Calculated properties

We ran r2SCAN on the (10-10) surface of MgAu2AgAl2 [P-3m1] (7.8 Å film) and found that its surface formation energy is 1.07 J/m^2. When a (010)-oriented surface of monoclinic Hf₃BSe₃ [No. 11] (slab thickness = 5.3 Å) is calculated with PBEsol, the surface formation energy is 1.77 J/m^2.